Computed values

TiV8 (space group I4/mmm); r²SCAN; G: 52 GPa; Young's modulus: 137 GPa
VPt2Al4 (space group R-3m); r²SCAN; calculated density: 8.43 g/cm^3; E_coh: 5.26 eV/atom; DOS at E_F: 0.359 per eV per atom
NiCo2S6 (space group Pbca); r²SCAN; calculated density: 4.70 g/cm^3; E_compound − E_competing phases: 8 meV/atom; E_coh: 3.98 eV/atom; DOS at E_F: 0.23 per eV per atom
C14 NbFe2, (10-10) facet; r²SCAN; surface energy: 2.64 J m-2
LiCa2Mn2P3 (space group P6_3/mmc); r²SCAN; maximum local magnetic moment: 3.90 μB; spontaneous magnetization: 0.00 T; energy gain of the FM state over the most stable alternative spin configuration: -356 meV per magnetic atom
GaNbWO6 (space group Cmmm), without spin polarization; r²SCAN; atomic volume: 10.9 A^3/atom
Co3Rh4Pt (space group P4/mmm); r²SCAN; magnetization M: 1.19 μB per atom
HfCrSn2 (space group Pbam); r²SCAN; E_form: -0.14 eV/atom